Task: estimate the PBEsol+D3 result for monoclinic Cd2Ge2P3Sb in C2 (remark: doubtful: it includes the strain energy of another functional's geometry).
Answer: formation energy 0.0 eV per atom

Task: estimate the HSE06+D3(BJ) result for rhombohedral Lu2ZrN2 in R-3m.
Answer: formation energy -1.6 eV per atom

Task: estimate the hybrid DFT (HSE06) result for Zr3V2NbN6 in P3m1 (remark: doubtful: it includes the strain energy of another functional's geometry).
Answer: formation energy -1.4 eV per atom

Q: What does SevenNet-l3i5 (machine-learned potential) give for anatase-type tin dioxide?
A: The formation energy is -1.6 eV per atom.
In experiments on SnO2 (rutile, P42/mnm), the formation enthalpy is -138.8 kcal/mol, or -2.006 eV/atom.

Q: What does PET-OMAD-S (machine-learned potential) give for Li2MgGeS2Se2 in C2?
A: The formation energy is -1.0 eV per atom.

Q: What does PET-OMat-S (machine-learned potential) give for NaAgZnS2 in P3m1?
A: The formation energy is -0.6 eV per atom.

Task: estimate the MACE-MPA-0 (machine-learned potential) result for tetragonal Ta5Hg in P4/mmm.
Answer: formation energy 0.2 eV per atom

Q: What does DFT-PBEsol give for monoclinic CuAgSiSe3 in P21?
A: The formation energy is -0.2 eV per atom.

Task: estimate the PET-OMat-S (machine-learned potential) result for monoclinic Na2LaBiTeS3 in Pm.
Answer: formation energy -1.2 eV per atom

Q: What does MS0 give for Pt2GeSi in Pmn21?
A: The formation energy is -0.6 eV per atom.

Q: What does DFT (r2SCAN) give for tetragonal CuTi2As3 in P-4m2?
A: The formation energy is -0.6 eV per atom.

Q: What does DFT (LDA) give for trigonal CaRh2O6 in P-31m (remark: doubtful: it includes the strain energy of another functional's geometry)?
A: The formation energy is -1.5 eV per atom.